Compound & Symmetry & Method & Specific surface energy [J m⁻²] \\
\hline
Co3GaGe2(10-10) surface & P6/mmm & DFT (r2SCAN) & 1.73 \\
Ho3AlN(100) surface & Pm-3m & DFT (r2SCAN) & 1.25 \\